orthorhombic Ni2In2Ga (space group Immm, #71) was studied in DFT-r2SCAN, where its electrons per atom (filled shells, Ni 3d) equals 8.9, its band centre from the Fermi level (filled shells, Ni 3d) equals -2.05 eV, its electrons per atom (filled shells, In 5s) equals 1.1, its band centre from the Fermi level (filled shells, In 5s) equals -5.74 eV, its electrons per atom (filled shells, In 5p) equals 2.1 and its band centre from the Fermi level (filled shells, In 5p) equals -3.89 eV.